Calculated properties

stepped silicon (001)-(2×1) surface, rebonded SB edge structure, all other surface sites capped by H, reaction SiHCl3(g) → SiHCl2* + Cl* (dissociative adsorption) at two neighbouring rebonded atoms at a step's foot (bare Si and bare Si), 4.73 nm² simulation cell by transition-state theory on HSE06-D3(BJ)//r²SCAN+rVV10 (remark: r2SCAN+rVV10 missed its lab check on barriers; a barrierless path may exist; a lower path may exist) → log10 of the rate constant in s⁻¹ from the adsorbed state at 800 °C 11.0, log10 of the rate constant in s⁻¹ from the adsorbed state at 1000 °C 11.3